Computed values

formula & space group & case & functional & result \\
\hline
RbAsF6 & R-3 & -2.4% uniaxial strain along [0001], other dimensions held & PBE & mean nearest-neighbour (NN) spacing 1.928 Å; shortest bond length from Rb to its first coordination sphere 2.995 Å; first-shell Rb bond distance (max.) 2.995 Å \\
Mo$_{4}$AlC$_{3}$ & P6$_{3}$/mmc & - & PET-OMat-S (machine-learned potential) & G$_{VRH}$ 116.1 GPa; polycrystalline Young's modulus (Hill) 294.7 GPa; C11 358.0 GPa; C12 125.3 GPa; C13 146.4 GPa; C33 365.3 GPa \\
Ag$_{3}$CuNi$_{2}$Sn$_{2}$ & P-4m2 & +0.8% strain applied along the [100] axis & SevenNet-l3i5 (machine-learned potential) & ΔE vs. the undeformed cell 0.175 meV per atom; uniaxial stress (tension positive) 0.432 GPa \\
Zn2LaTaN4 & I-4m2 & - & PBE & density of states N(E) averaged over approximately E$_{F}$ ± 0.2 eV 0.021 states/eV per atom \\